DFT results

Crystal  Space group  Theory  Result
yttrium uranium plutonium oxide (Y2UPuO8)  Pmmm  r2SCAN+U  E_f -3.70 eV atom⁻¹
nickel aluminum phosphide (Ni8Al2P)  Immm  r²SCAN  width of the hyperbolic frequency range 0.00 eV; mean ε2 over 800–2500 nm (interband only, no Drude term) 45
sodium iron molybdenum oxide (NaFeMo2O8)  C2/c  r2SCAN+U  number of electrons in occupied 3d states per Fe atom 5.6; DOS-weighted average of E − E_VBM over occupied Fe 3d states -5.49 eV; number of electrons in occupied 4d states per Mo atom 3.4; DOS-weighted average of E − E_VBM over occupied Mo 4d states -3.63 eV; number of electrons in occupied 2p states per O atom 4.8; DOS-weighted average of E − E_VBM over occupied O 2p states -2.07 eV
intermetallic CoAgSn4  C2/c  r²SCAN  Vzz at the Co nucleus 1.58 ×10²¹ V/m²; EFG asymmetry (Co) 0.79; absolute value of eQV_zz/h at the cobalt nucleus 16.1 MHz; highest ν_NQR(Co) 3.21 MHz; Vzz at the Ag nucleus -2.96 ×10²¹ V/m²; EFG asymmetry (Ag) 0.95
lanthanum copper oxide (La12Cu10O31)  C2  r²SCAN  mean La Bader volume 18.5 Å3; mean Cu Bader volume 11.3 Å3; mean O Bader volume 13.6 Å3
Sr2MnCO3F5  P21/c  r2SCAN+U  closest C–O contact distance 1.27 angstrom; closest Mn–F contact distance 1.88 angstrom; closest Sr–F contact distance 2.41 angstrom
sodium thorium tungsten oxide (Na4ThW4O16)  I41/a  r2SCAN + spin-orbit coupling  valence-band spin splitting Δv 0.00 meV; valence-band spin-splitting coefficient α 0.00 eV Å; spin-splitting energy ΔE (CB) 0.00 meV; conduction-band spin-splitting coefficient α 0.00 eV Å
intermetallic Y2NiPdAl4  Amm2  r²SCAN  ε2^inter(3 eV) 11; ε2^inter(5 eV) 8.0
thallium chromium sulfide (Tl2Cr3S6)  C2/m  r²SCAN  number of electrons in occupied 6s states per Tl atom 1.8; centroid of the occupied Tl 6s PDOS (EF = 0) -4.65 eV; number of electrons in occupied 6p states per Tl atom 1.0; number of electrons in occupied 3d states per Cr atom 4.7; centroid of the occupied Cr 3d PDOS (EF = 0) -2.12 eV; number of electrons in occupied 3p states per S atom 4.6
cesium silver cobalt fluoride (Cs2AgCo3F12)  C2/m  HSE06  calculated VBM–CBM gap 2.11 eV
rubidium potassium oxide (Rb12KO7)  R-3  r2SCAN+rVV10  magnetization 0.020 T; spin polarisation P(EF) -100 %
potassium lead vanadium chloride (K2PbVCl6)  P-1  r2SCAN+U+rVV10  number of electrons in occupied 3p states per K atom 6.0; DOS-weighted average of E − E_VBM over occupied K 3p states -13.49 eV; number of electrons in occupied 6s states per Pb atom 2.0; DOS-weighted average of E − E_VBM over occupied Pb 6s states -7.34 eV; number of electrons in occupied 6p states per Pb atom 1.3; number of electrons in occupied 3d states per V atom 3.6